Simulation summary

Crystal  Space group  Case  Functional  Remark  Result
AuKTe  P6₃/mmc  -  r²SCAN  -  magnetic moment per atom 0.0 Bohr magnetons per atom
CsNdTe₂  R3̄m  -  r2SCAN+rVV10  -  E_f -1.7 eV/atom
Ho₅Mn₂O₁₂  C2/m  -  r2SCAN+U  -  E_f -3.3 eV/atom
Ti4Cd3ZnB7  P-3m1  -  r²SCAN  -  E_f -0.8 eV/atom
FeO₂₄Ti₁₁  Immm  -  r2SCAN+U  -  V/N 10 A^3/atom
NiPtZn₂  P4/mmm  -  r²SCAN  -  magnetic moment per atom 0.0 Bohr magnetons per atom
AlCd₁₁PTe₁₅Zn₄  Cm  -  HSEsol  -  ρ 5.74 g/cm3; signed distance to the hull of all other phases (positive above) 34 meV per atom
NiAs-type TeV  P6₃/mmc  -  r2SCAN+rVV10  -  E_f -0.6 eV/atom
cubic I₆PtRb₂  -  -  r²SCAN  -  bulk modulus K 12 GPa
CGaSnTi₂  R3m  -  r²SCAN  -  magnetic moment per atom 0.0 Bohr magnetons per atom
Ti2GeO6  Cc  -  r²SCAN  -  V/N 13 A^3/atom
BiKMg₂Te  Pnma  interstitial H  r2SCAN, against HSE06's band edges  relaxed again to a volume 9% larger than its try's  defect donor level below the conduction band edge 0.71 eV; depth of the defect's deepest level from the nearer band edge 0.57 eV; ΔE_form(H_i, q = +1) at the VBM 0.74 eV